{"compound": "gaseous GaMe(OEt)", "system": "name: ethoxo(methyl)gallium", "method": "PBE0-D3(BJ)//ωB97X-D3(BJ)", "remark": "not checked against measurements", "vertical ionization energy [eV]": 7.52, "adiabatic ionization energy [eV]": 6.42, "vertical electron affinity [eV]": 0.94, "adiabatic electron affinity [eV]": 1.38, "anion vertical detachment energy [eV]": 1.65}
{"compound": "Si-N bond scission by aqueous HF in Si(NHSiH3)2(NH2)-NHSiH3 (a model cluster for Si3N4)", "system": "plus 3 explicit H2O, etchant conc. 1 M, proceeding associatively", "method": "ωB97M-V/SMD//B3LYP-D4", "remark": "this method missed its lab check", "electronic energy of the reactant complex relative to the separated reactants [kJ/mol]": -60.3, "electronic energy of the first transition state relative to the separated reactants (Si-F forms) [kJ/mol]": -53.9, "electronic energy of the first intermediate relative to the separated reactants (adduct) [kJ/mol]": -118.2, "electronic energy of the second transition state relative to the separated reactants (2 H transfers) [kJ/mol]": -37.7, "electronic energy of the second intermediate relative to the separated reactants (adduct) [kJ/mol]": -80.2, "electronic energy of the third transition state relative to the separated reactants (Si-N breaks) [kJ/mol]": -67.1}
{"compound": "antipolar o-HfO2 (001) film (Pbca, freestanding, 2 cation layers thick)", "system": "indexed with a = 10.0 Å, b = 5.2 Å, c = 5.0 Å, no adsorbates", "method": "r2SCAN+rVV10", "remark": "not checked against measurements; the film left that phase as it relaxed, and what it became depends on the search", "mean bond length of O bound to 2 cations (at the surface) [Å]": 2.00, "mean Bader charge of O bound to 2 cations (at the surface) [e]": -1.27, "mean bond length of O bound to 3 cations (at the surface) [Å]": 2.07, "mean Bader charge of O bound to 3 cations (at the surface) [e]": -1.30}
{"compound": "AlMe adsorbed on hydroxylated α-Al2O3(0001), with 15.3 bridging OH per nm²", "system": "not dissociated, surface concentration 0.73E14 cm-2", "method": "r2SCAN+rVV10", "remark": "at best metastable, as a reacted form is lower in r2SCAN+rVV10; a bond of the surface opens", "shortest bond from adsorbate Al to surface O [Å]": 2.05, "largest change in Al-C bond length on adsorption [Å]": 0.050, "largest change in C-H bond length on adsorption [Å]": 0.004}
{"compound": "Si(100) (2×1) reconstructed surface with every dimer atom capped by one H", "system": "HfCl4 adsorbed on a full inhibitor layer of butylphosphonic acid (bound by BuPO3H2 + H* → PC4H10O3* + H2; 5.1 per nm²), less one molecule per cell,, 1.18 nm² of surface per supercell", "method": "transition-state theory on HSE06-D3(BJ)//r2SCAN+rVV10", "remark": "not checked against measurements; with estimated vibrations", "Arrhenius activation energy of molecular desorption (250 °C) [eV]": 1.04, "log10 of the rate constant of molecular desorption in s⁻¹ (150 °C)": 5.0, "log10 of the rate constant of molecular desorption in s⁻¹ (250 °C)": 7.4, "log10 of the rate constant of molecular desorption in s⁻¹ (350 °C)": 9.0}
{"compound": "aluminum (Al)", "space_group": "Fm-3m", "system": "substitutional-interstitial Mn-O pair (Mn on the Al site), 108-site supercell, pair distance 2.06 Å, no shared host neighbors, O coordinated to 3 Al", "method": "RPBE on rescaled r2SCAN geometries", "remark": "not checked against measurements; takes r2SCAN's k-mesh correction, which is too large for this functional", "binding energy (positive if they attract) [eV]": -0.334}
{"compound": "Al(CH3CH(CH2)CH3)Cl2* → AlCl2* + CH3CH(CH2)CH3* over the Al/Co-terminated CoAl (110) surface", "method": "optB88-vdW//rev-vdW-DF2", "remark": "this method puts whole depositions too far uphill", "reaction energy (each species adsorbed separately) [eV]": -0.04}
{"compound": "gaseous NiF(OH)⁻", "system": "doublet, anion of: fluoro(hydroxo)nickel", "method": "ωB97X-D3(BJ)", "harmonic wavenumber (mode 1 of 6 in ascending order) [cm-1]": 139, "harmonic wavenumber (mode 2 of 6 in ascending order) [cm-1]": 193, "harmonic wavenumber (mode 3 of 6 in ascending order) [cm-1]": 485, "harmonic wavenumber (mode 4 of 6 in ascending order) [cm-1]": 612, "harmonic wavenumber (mode 5 of 6 in ascending order) [cm-1]": 702, "harmonic wavenumber (mode 6 of 6 in ascending order) [cm-1]": 3848}
{"compound": "amorphous indium zinc oxide with an atomic In:Zn ratio of 1:2", "system": "O atom (bonded to 4 Zn; 3.19 Å from the defect) at interstitial H (charge -1; as a hydroxyl; nearest metals Zn at 2.5 Å, Zn at 2.5 Å, Zn at 2.7 Å, In at 2.9 Å and Zn at 3.1 Å)", "method": "r²SCAN", "remark": "not checked against measurements; a learned potential made the glass; it may ionize in a larger cell; metals trap two of the electrons, and in HSE06 such forms are almost never as stable as charge +1; includes a lasting rearrangement of the glass; without the cell's charged background, about 0.2 eV higher per unit of positive charge; with the core hole its sign may differ", "initial-state O 1s binding-energy shift (relative to its element's mean in the defect-free film) [eV]": -0.18, "initial-state O 1s binding-energy shift (relative to the same atom without the defect) [eV]": 0.26}
{"compound": "InGaZnO4 in the amorphous state", "system": "O atom (bonded to 1 Ga and 3 Zn; 3.14 Å from the defect) at interstitial H (charge +1; as a hydroxyl; nearest metals Ga at 2.5 Å, Ga at 2.6 Å, In at 2.6 Å, Ga at 2.9 Å and Zn at 3.1 Å)", "method": "r²SCAN", "remark": "such values missed their lab check; a learned potential made the glass", "quadrupole coupling C_Q of ¹⁷O [MHz]": 3.35, "field-gradient asymmetry η": 0.35}
{"compound": "bixbyite indium sesquioxide", "space_group": "Ia-3", "system": "F_O, 1×10²⁰ cm⁻³ of defects in the +1 charge state, neglecting phonon-carrier scattering", "method": "PBEsol (partly with r2SCAN force constants) + T-matrix and Boltzmann transport", "remark": "the same calculation in r2SCAN missed its lab check on dopants that give free carriers; the defect's scattering is probably a little low; the change in the bonds probably reaches beyond the atoms calculated", "lattice thermal conductivity at 300 K (with only the defect's force-constant change) [W/(m K)]": 12.4}
{"compound": "amorphous indium zinc oxide with an atomic In:Zn ratio of 1:1", "system": "O atom (neighbours Zn at 1.94 Å (which has 3 O), Zn at 2.03 Å (4 O), Zn at 2.04 Å (4 O), In at 2.10 Å (5 O); 1.7 Å from the defect) at an O vacancy (charge +2; the missing O was bonded to 1 In and 3 Zn; nearest metals Zn at 2.0 Å, Zn at 2.2 Å, Zn at 2.5 Å, In at 2.6 Å and Zn at 3.4 Å), smeared by 1 eV, energy axis anchored to the peak position measured for ZnO", "method": "r2SCAN with a full core hole", "remark": "not checked against measurements; a learned potential made the glass", "peak cross-section of the O K-edge absorption (1st of 2 peaks) [Mb]": 1.16, "peak cross-section of the O K-edge absorption (2nd of 2 peaks) [Mb]": 0.56}
{"compound": "amorphous phase of In-Ga-Zn-O with 4:1:1 cation stoichiometry", "system": "Ga atom (bonded to 5 O; 3.59 Å from the defect) at interstitial H (charge +1; as a hydroxyl; nearest metals In at 2.3 Å, In at 2.6 Å, Zn at 2.6 Å, In at 2.6 Å and In at 2.8 Å)", "method": "r²SCAN", "remark": "not checked against measurements; a learned potential made the glass; without the cell's charged background, about 0.2 eV higher per unit of positive charge; with the core hole its sign may differ", "initial-state Ga 1s binding-energy shift (relative to its element's mean in the defect-free film) [eV]": -0.19, "initial-state Ga 1s binding-energy shift (relative to the same atom without the defect) [eV]": 0.03}
{"compound": "the reaction Rh(acac)2* → Rh(CH3C(O)CC(CH3)O)(acac)* + H* on Al/Rh-terminated RhAl(110)", "system": "acac: acetylacetonate", "method": "r2SCAN+rVV10//rev-vdW-DF2", "remark": "this method puts whole depositions too far uphill", "reaction energy (each species adsorbed separately) [eV]": -0.18}
{"compound": "SiO2 (amorphous, OH surface density 4.1/nm²)", "system": "etch step (*O)2SiCl2 + HF(g) → (*O)SiCl2F + *OH (HF breaking the Si-O back bond; once the site has reacted with 1 HCl), at the Si atom initially bonded to two O (1.60, 1.61 Å) and two Cl (2.02, 2.04 Å), 1.61 Å bond cleaved, 1.45 nm² surface cell", "method": "r2SCAN+rVV10", "remark": "one patch of a glass that a learned potential made; one site of one small amorphous model; the surface is metastable, as it has a lower form", "length of the new Si-F bond in the product [Å]": 1.58, "length of the new O-H bond in the product [Å]": 0.97}
{"compound": "monoclinic Hf0.5Zr0.5O2 (P21/c) missing 3.12% of its O atoms, with the resulting vacancies uncompensated", "system": "lattice-matched to the polar phase's (001) plane under 0% biaxial strain, own minimum-energy orientation, cation disorder from a single Hf16Zr16O62 SQS", "method": "r²SCAN", "remark": "not checked against measurements", "mean static permittivity (at fixed strain)": 19.2, "static permittivity normal to the film (at fixed strain, with its long axis along the film's normal and its twofold axis in the film's plane)": 16.0, "mean optical permittivity": 5.14, "lowest principal static permittivity (at fixed strain)": 15.7, "middle principal static permittivity (at fixed strain)": 20.3, "highest principal static permittivity (at fixed strain)": 21.4}
{"compound": "adsorbate-free Cu(111)", "system": "surface Cu atom (bonded to 9 Cu, and to O of the adsorbate; level with the adsorbate-free surface's top heavy atom; one of 2 alike) beside intact adsorbed W(CO)6, surface coverage 1.14 nm⁻²", "method": "r2SCAN ΔSCF on r2SCAN+rVV10 geometries", "remark": "its lab check passed, but had no case like this; at best metastable, as a reacted form is lower", "core-level Cu 2p3/2 binding energy (from the Fermi level, calibrated to one measured line) [eV]": 932.63, "core-level Cu 2p3/2 binding-energy shift (relative to the substrate's own line) [eV]": -0.18, "initial-state part of the Cu 2p3/2 shift (relative to the substrate's own line) [eV]": -0.27, "final-state (screening) part of the Cu 2p3/2 shift (relative to the substrate's own line) [eV]": 0.09}
{"compound": "Al5W", "space_group": "P6322", "system": "W on Al's site paired with one Al vacancy", "method": "RPBE", "remark": "not checked against measurements", "binding energy (positive if they attract) (Al vacancy and W on Al's site) [eV]": 0.23}
{"compound": "the reaction AlH2(Me-amd)* → AlH2* + Me-amd* on Al-terminated θ-CuAl2(001)", "system": "Me-amd: N,N'-dimethylacetamidinate", "method": "RPBE//rev-vdW-DF2", "remark": "DFT didn't follow the whole path", "activation barrier from the adsorbed reactant [eV]": 0.31, "energy of the transition state relative to the gas-phase reactant [eV]": -0.34}
{"compound": "non-polar orthorhombic (Pbcn) Hf0.5Zr0.5O2 with Mn on 3.12% of the cation sites and compensating vacancies on 1.56% of the O sites", "system": "stress-free, one quasi-random Zr16Hf15MnO63 cell", "method": "r2SCAN+rVV10", "remark": "not checked against measurements", "calculated band gap (counting any defect levels) [eV]": 1.71}
{"compound": "wurtzite zinc(II) oxide", "space_group": "P63mc", "system": "V_O–V_Zn center, minimum-energy configuration at every charge state", "method": "HSE", "remark": "not checked against measurements", "lowest principal value of the elastic dipole (positive if it expands the crystal) (charge +1, Fermi level at the valence band top) [eV]": 9.0, "middle principal value of the elastic dipole (positive if it expands the crystal) (charge +1, Fermi level at the valence band top) [eV]": 10.4, "highest principal value of the elastic dipole (positive if it expands the crystal) (charge +1, Fermi level at the valence band top) [eV]": 11.6}
{"compound": "metallic rhodium (Rh)", "space_group": "Fm-3m", "system": "Mg_Rh", "method": "GGA-PBEsol", "remark": "this method missed its lab check", "relaxation volume [Å³]": 1.7, "slope of the formation energy with tensile biaxial strain in the (111) plane [meV/%]": -47, "slope of the formation energy with tensile strain under uniaxial stress along [100] [meV/%]": -12}
{"compound": "amorphous phase of In-Ga-Zn-O with 1:3:2 cation stoichiometry", "system": "Zn atom (bonded to 5 O; to 4 O without the defect; 3.07 Å from the defect) at an O vacancy holding two H (charge 0; as two H on metals; the missing O was bonded to 1 Ga and 3 Zn; nearest metals Ga at 1.8 Å, Zn at 2.0 Å, Zn at 2.2 Å, Zn at 2.2 Å and Ga at 3.0 Å)", "method": "r²SCAN", "remark": "such values missed their lab check; a learned potential made the glass", "quadrupole coupling C_Q of ⁶⁷Zn [MHz]": -17.9, "field-gradient asymmetry η": 0.39}
{"compound": "AlH(CH3)2* dissociation into AlH(CH3)* and CH3* on the Al/Sc-terminated Al3Sc(111) surface", "method": "harmonic transition-state theory on rev-vdW-DF2", "remark": "this method missed its lab check on barriers", "log10 of the forward rate constant in s⁻¹ (200 °C)": 7.7, "log10 of the forward rate constant in s⁻¹ (300 °C)": 8.6, "log10 of the forward rate constant in s⁻¹ (400 °C)": 9.2, "log10 of the backward rate constant in s⁻¹ (300 °C, per site at unit coverages)": 7.2, "log10 of the reaction probability per collision from the gas (300 °C)": 0.0}